{"formula": "aqueous [SnCl(OH)4(H2O)]⁻", "case": "octahedral, singlet", "xc": "ωB97M-V/SMD//B3LYP-D4 with no outer waters", "Wiberg bond order from Sn to Cl": 0.58, "lowest Wiberg bond order from Sn to hydroxide": 0.55, "highest Wiberg bond order from Sn to hydroxide": 0.57, "Wiberg bond order from Sn to water": 0.22}
{"formula": "[SnCl2(OH)]⁻ anion in water", "case": "trigonal pyramidal, S = 0", "xc": "ωB97M-V/SMD//B3LYP-D4 with no outer waters", "Wiberg bond order from Sn to Cl": 0.61, "Wiberg bond order from Sn to hydroxide": 0.62}
{"formula": "aqueous [SnCl(H2O)5]³⁺", "case": "octahedral, singlet", "xc": "ωB97M-V/SMD//B3LYP-D4 with no outer waters", "Wiberg bond order from Sn to Cl": 0.87, "lowest Wiberg bond order from Sn to water": 0.40, "highest Wiberg bond order from Sn to water": 0.41}